Calculated properties

LaCo$_{4}$Ru in Cmmm by PBEsol → net moment 1.00 μB/atom
Mn$_{2}$Zn in I4/mmm by r2SCAN → net moment 0.00 μB/atom
NaZnAlN2 in P21/c by r2SCAN → net moment 0.00 μB/atom
Hg$_{2}$GeBi$_{4}$ in P2$_{1}$/m by r2SCAN+rVV10 → net moment 0.00 μB/atom